Calculated properties

compound & system & method & remark & result \\
\hline
α-cristobalite SiO2 (101) with silanol number αOH = 4.9 nm⁻² (single silanols) & Cl atom (in C2H6ClSi; bonded to Si; accepting 2 H bonds from O) of the adsorbed product of the step O-H* + SiMe3Cl → O-SiMe2Cl* + CH4, coverage 0.61 per nm² & r²SCAN+rVV10 & the product may have lower forms & d(Cl–Si) 2.11 Å; shortest H-bond length H···A (accepted from O) 2.42 Å; height relative to the topmost heavy atom of the surface before adsorption 2.0 Å \\
Si(100)-(2×1):H with H–Si–Si–H dimers & Cl atom (bonded to Si of the surface) of the adsorbed product of the step Si-H* + MoCl5 → Si-Cl* + MoHCl4, coverage 0.85 per nm² & r²SCAN+rVV10 & the product may have lower forms & d(Cl–Si_surf) 2.08 Å; height relative to the topmost heavy atom of the surface before adsorption 1.9 Å \\